[HSE06 ΔSCF on r2SCAN geometries] bixbyite In2O3 (space group Ia-3), C on O's site, charge +4, atom: O with 1 C at 1.29 Å and 2 In at 2.23 to 2.34 Å, 1.3 Å from the defect (remark: such values missed their lab check; metastable, as the same atoms form a lower defect): O 1s XPS chemical shift relative to the defect-free host = 4.45 eV
[RPBE ΔSCF on r2SCAN+rVV10 geometries] uncovered (0001) face of cobalt, O atom (in CO; bonded to C) of the adsorbed product of the step Ru(dmbd)(CO)3 → Ru(dmbd)(CO)2* + CO* (dmbd = 2,3-dimethylbutadiene), at a coverage of 1.19/nm² (remark: not checked against measurements; the product may have lower forms): O 1s binding energy shift vs. C-bonded O in gaseous Ru(dmbd)(CO)3 after adding the work function of the surface without the adsorbate = -3.47 eV
[PBEsol ΔSCF on r2SCAN+rVV10 geometries] bare GaN (10-10) substrate, O atom (in ClMoO2; bonded to Mo) of the adsorbed product of the step MoO2Cl2 → MoO2Cl* + Cl*, at a coverage of 1.01/nm² (remark: not checked against measurements; the product may have lower forms; less sure, as electrons probably drifted into a level that the hole pulls down): O 1s core-level shift (CLS) from the line of O bound to Mo in gas-phase MoO2Cl2 = -2.31 eV
[HSE06 ΔSCF on r2SCAN geometries] Ga-Zn-O in the amorphous phase (Ga:Zn at. ratio 2:1), O atom (neighbours Ga at 1.83 Å (which has 4 O), Ga at 1.86 Å (4 O), Ga at 1.89 Å (4 O)), pristine, quenched model 2 (remark: not checked against measurements; a learned potential made the glass): O 1s chemical shift in binding energy, referenced to the average of all O sites in the defect-free film = 0.46 eV
[r2SCAN ΔSCF] alpha-quartz SiO2 (space group P3221), C on Si's site next to interstitial H, charge +1, atom: O with 1 C at 1.29 Å and 1 Si at 1.70 Å, 1.3 Å from the defect (remark: such values missed their lab check): O 1s XPS chemical shift relative to the defect-free host = 2.95 eV, initial-state O 1s binding-energy shift with respect to the pristine crystal = 3.08 eV, final-state contribution to the O 1s core-level shift relative to the perfect crystal = -0.13 eV
[r2SCAN ΔSCF on HSE06 geometries] a-ZrO2 on a-Al2O3, O atom (bonded to 2 Al at 1.79 to 1.86 Å and 1 Zr at 2.06 Å; 2.9 Å from the defect's centre; 1.0 Å into the amorphous Al2O3 from the interface) at interstitial H (charge +1; at the interface) in a stack (remark: atoms' shifts narrowly missed their lab check; one small model of the interface; includes this model's interface dipole): O 1s CLS vs. mean BE inside defect-free a-ZrO2 = 1.09 eV
[r2SCAN ΔSCF] amorphous InGaZnO4 (cooled at 3 K/ps), O atom (of a hydroxyl; neighbours Zn at 2.01 Å (which has 4 O), In at 2.28 Å (6 O), In at 2.30 Å (5 O); H at 0.987 Å; 0.99 Å from the defect) at interstitial H (charge +1; as a hydroxyl; nearest metals Zn at 2.4 Å, In at 2.6 Å, In at 2.7 Å, Zn at 2.9 Å and Zn at 3.0 Å) (remark: a learned potential made the glass; without the cell's charged background, about 0.2 eV higher per unit of positive charge): O 1s chemical shift in binding energy, referenced to the average of all O sites in the defect-free film = 1.81 eV
[r2SCAN ΔSCF] In-Zn-O in the amorphous phase (In:Zn at. ratio 5:1), O atom (neighbours In at 2.05 Å (which has 4 O), In at 2.07 Å (5 O), In at 2.11 Å (5 O); 2.75 Å from the defect) at an O vacancy (charge 0; the missing O was bonded to 3 In; nearest metals In at 1.9 Å, In at 2.5 Å, In at 2.5 Å, In at 3.1 Å and In at 3.3 Å) (remark: not checked against measurements; a learned potential made the glass; it may ionize in a larger cell): O 1s chemical shift in binding energy, referenced to the average of all O sites in the defect-free film = -0.35 eV
[LAK ΔSCF on r2SCAN geometries] amorphous phase of In-Ga-Zn-O with 4:2:3 cation stoichiometry, O atom (of a hydroxyl; neighbours Zn at 1.94 Å (which has 4 O), In at 2.15 Å (5 O); H at 0.971 Å; 0.97 Å from the defect) at an O vacancy holding two H (charge +2; as one H on metal and a hydroxyl; the missing O was bonded to 1 In, 1 Ga and 2 Zn; nearest metals Ga at 1.8 Å, Zn at 2.1 Å, In at 2.5 Å, Zn at 2.9 Å and Zn at 3.5 Å) (remark: a learned potential made the glass; without the cell's charged background, about 0.2 eV higher per unit of positive charge): O 1s chemical shift in binding energy, referenced to the average of all O sites in the defect-free film = 2.24 eV
[r2SCAN ΔSCF on HSE06 geometries] Si(001)–Si4O5N2 interface, O atom (bonded to 2 Si at 1.63 to 1.65 Å with an angle of 120°; 5.2 Å from the defect's centre; 1.9 Å into the Si from the interface) at interstitial H (charge 0; spin moment 1 μB; 0.4 Å into the Si from the interface) in a stack (remark: atoms' shifts narrowly missed their lab check; one small model of the interface; the mean of any spin-split line): O 1s core-level shift relative to the same atom in the defect-free structure = 0.01 eV
[LAK ΔSCF on r2SCAN geometries] monoclinic HfO2(010) between W(110) electrodes, O atom (bonded to 3 Hf at 2.03 to 2.15 Å; 4.4 Å into the monoclinic HfO2(010) from the electrode's outer plane) in a stack (remark: atoms' shifts narrowly missed their lab check; one small model of the interface; the shift's zero is unsure by a few tenths of an eV): O 1s peak shift towards higher binding energy from the average position in monoclinic HfO2(010) at 3 to 5.5 Å from the metal surface = 0.02 eV
[r2SCAN ΔSCF on HSE06 geometries] (001)Si/SiO2 structure (model no. 2), O atom (bonded to 1 H at 0.98 Å and 2 Si at 1.77 to 1.78 Å; bonded to the added H; 4.8 Å into the amorphous SiO2 from the interface) at interstitial H (charge +1; 5.4 Å into the amorphous SiO2 from the interface) in a stack (remark: atoms' shifts narrowly missed their lab check; one small model of the interface; a final state kept from drawing electrons into an empty level): O 1s core-level shift relative to the same atom in the defect-free structure = 4.03 eV